First-principles data

At the optPBE-vdW level, HfV6Sn6 (P6/mmm) (remark: doubtful: it includes the strain energy of another functional's geometry) shows a ΔE_f of -0.12 eV atom⁻¹.
At the rev-vdW-DF2 level, VCo3Ga2 (P4/mmm) (remark: doubtful: it includes the strain energy of another functional's geometry) shows a ΔE_f of -0.26 eV atom⁻¹.
At the vdW-DF-cx level, orthorhombic NiGe (Pnma) (remark: doubtful: it includes the strain energy of another functional's geometry) shows a ΔE_f of -0.27 eV atom⁻¹.
At the r²SCAN+rVV10 level, CaTlTeI (R3m) shows a ΔE_f of -1.39 eV atom⁻¹.
According to r²SCAN, Ca3Cu7ZnAg (R-3m) has a ΔE_f of -0.12 eV atom⁻¹.
At the r²SCAN+rVV10 level, vanadium(IV) telluride (R3m) (remark: doubtful: it includes the strain energy of another functional's geometry) shows a ΔE_f of -0.40 eV atom⁻¹.
According to r²SCAN+D3(BJ), CuV2F12 (P-1) has a ΔE_f of -2.70 eV atom⁻¹.
At the PET-OMat-S (machine-learned potential) level, Ag4Te3SeS2 (Cm) shows a ΔE_f of -0.01 eV atom⁻¹.
According to GGA-PBEsol, MgHf4TiNi6 (Imm2) has a ΔE_f of -0.41 eV atom⁻¹.
At the SevenNet-0 (machine-learned potential) level, YSc2Al2N5 (C2/m) shows a ΔE_f of -1.50 eV atom⁻¹.
According to PET-OMat-S (machine-learned potential), Li3AcAsP (C2/m) has a ΔE_f of -0.98 eV atom⁻¹.
According to GGA-PBEsol, Zr2PbC (P63/mmc) has a ΔE_f of -0.77 eV atom⁻¹.
At the BEEF-vdW level, Zr3SiC (Cmcm) shows a ΔE_f of -0.83 eV atom⁻¹.
According to MS-PBEl, RuNi2Cu2Al5 (P4/mmm) (remark: doubtful: it includes the strain energy of another functional's geometry) has a ΔE_f of -0.56 eV atom⁻¹.
According to vdW-DF3-opt2, PtAg8 (I4/mmm) (remark: doubtful: it includes the strain energy of another functional's geometry) has a ΔE_f of -0.01 eV atom⁻¹.
According to HSE, Ba2HgP2 (Cmc21) has a ΔE_f of -0.94 eV atom⁻¹.